Computed values

CdLi₂Mg (Fm3̄m) was studied in DFT-r2SCAN, where its density equals 3.385 g/cc, its average nearest-neighbor distance equals 2.884 Å, its cell length a equals 6.661 Å and its average of the 8 shortest interatomic distances from the Cd site equals 2.884 Å.
MnSnTl (I4mm) was studied in DFT-PBEsol, where its density equals 9.674 g/cc, its average nearest-neighbor distance equals 2.883 Å, its cell length a equals 3.241 Å, its lattice parameter c equals 12.36 Å and its average of the 14 shortest interatomic distances from the Tl site equals 3.328 Å.